First-principles data

CH$_3$CH$_2$CH$_2$_ads on ruthenium (10$\bar{1}$5) / rev-vdW-DF2 / q$_{Bader}$(ads) -0.19 e / adsorbate-induced work function change, one adsorbate per 1.35 nm² -0.49 eV / highest-frequency harmonic mode of the adsorbate 3027 1/cm